Simulation summary

Crystal	Space group	System	Functional	Remark	Result
Ba2CuCd	P63/mmc	(0001) surface	r²SCAN	on (0001), next to Ba, Cd and Cu	dissociation barrier of adsorbed N<sub>2</sub> (r2SCAN) 1.25 eV; energy barrier for dissociating gaseous N<sub>2</sub> on the surface (r²SCAN) 0.77 eV; final-state energy for N<sub>2</sub> dissociation onto adjacent sites (r2SCAN) -0.60 eV; E<sub>TS</sub>(N<sub>2</sub> dissociation, r²SCAN) 0.766 eV
La6Fe9Al5	I4/mcm	(001) surface	r²SCAN	on (001), next to La	dissociation barrier of adsorbed N<sub>2</sub> (r2SCAN) 1.21 eV; E<sub>TS</sub>(N<sub>2</sub> dissociation, r²SCAN) -2.525 eV